Task: estimate the PBE+D3(BJ) result for a sheet of In2SeS (P3m1) (2 layers).
Answer: mean distance to the nearest neighbour 2.599 Å, height between the outermost atoms 13.39 Å and mean spacing of the layers 8.019 Å

Task: estimate the PBEsol result for the (010) face of Al2GeSiO7 (Cm) (3.9 Å film).
Answer: mean distance to the nearest neighbour 1.756 Å, distance between the film's outermost nuclei 2.922 Å and shortest distance between two atoms 1.683 Å

Task: estimate the PBEsol result for a thin (110)-oriented layer of Ru2NbTi (about 9 Å thick, with Co for the outermost Ru).
Answer: mean distance to the nearest neighbour 2.530 Å, height between the outermost atoms 6.489 Å and distance from a replaced site to the nearest atom of the rest of the film 2.418 Å

Q: What does PBEsol give for the (10-10) surface of Zr2AlN (P63/mmc) (5.6 Å film)?
A: The mean distance to the nearest neighbour is 2.327 Å, the distance between the film's outermost nuclei is 5.519 Å and the shortest distance between two atoms is 2.156 Å.

Task: estimate the PBE result for the (010) face of GaInS3 (Cm) (5.8 Å film).
Answer: mean distance to the nearest neighbour 2.295 Å, distance between the film's outermost nuclei 6.442 Å and shortest distance between two atoms 2.207 Å

Q: What does r2SCAN give for the (100) face of D023 zirconium trialuminide (I4/mmm) (4.0 Å film)?
A: The mean distance to the nearest neighbour is 2.705 Å, the distance between the film's outermost nuclei is 3.053 Å and the shortest distance between two atoms is 2.570 Å.

Q: What does PBEsol give for the (11-20) face of ZrHf (P-6m2) (4.8 Å film)?
A: The mean distance to the nearest neighbour is 2.937 Å, the distance between the film's outermost nuclei is 3.017 Å and the shortest distance between two atoms is 2.902 Å.

Task: estimate the LDA result for the (11-20) face of ilmenite-type magnesium metagermanate (R-3) (9.8 Å film).
Answer: mean distance to the nearest neighbour 1.872 Å, distance between the film's outermost nuclei 9.161 Å and shortest distance between two atoms 1.787 Å

Q: What does PBEsol give for the (11-20) face of RuTa (R-3m) (4.4 Å film)?
A: The mean distance to the nearest neighbour is 2.620 Å, the distance between the film's outermost nuclei is 2.662 Å and the shortest distance between two atoms is 2.560 Å.

Q: What does r2SCAN+D3(BJ) give for an isolated sheet of Bi3SbTe6 (Pm) (2 layers)?
A: The mean distance to the nearest neighbour is 3.056 Å, the height between the outermost atoms is 17.99 Å and the mean spacing of the layers is 10.48 Å.

Task: estimate the PBEsol result for the (11-20) face of Zn5S3Se2 (R3m) (3.9 Å film).
Answer: mean distance to the nearest neighbour 2.263 Å, distance between the film's outermost nuclei 2.451 Å and shortest distance between two atoms 2.234 Å

Q: What does PBEsol give for the (010) surface of TiSiN2O (Cc) (11.6 Å film)?
A: The mean distance to the nearest neighbour is 1.697 Å, the distance between the film's outermost nuclei is 11.20 Å and the shortest distance between two atoms is 1.613 Å.

Task: estimate the PBE result for the (11-20) surface of PbGeSi4 (P3m1) (6.1 Å film).
Answer: mean distance to the nearest neighbour 2.411 Å, distance between the film's outermost nuclei 5.188 Å and shortest distance between two atoms 2.302 Å

Q: What does PBE give for the (10-10) surface of AuAg (R-3m) (5.1 Å film)?
A: The mean distance to the nearest neighbour is 2.812 Å, the distance between the film's outermost nuclei is 4.850 Å and the shortest distance between two atoms is 2.786 Å.

Task: estimate the PBE+D3(BJ) result for a sheet of Sb2Se3 (Pnma) (1 layer).
Answer: mean distance to the nearest neighbour 2.715 Å, height between the outermost atoms 6.227 Å, lattice constant a 3.990 Å and lattice constant b 9.744 Å

Q: What does PBE+D3(BJ) give for an isolated sheet of MoSSe (Cm) (2 layers)?
A: The mean distance to the nearest neighbour is 2.441 Å, the height between the outermost atoms is 9.743 Å and the mean spacing of the layers is 6.229 Å.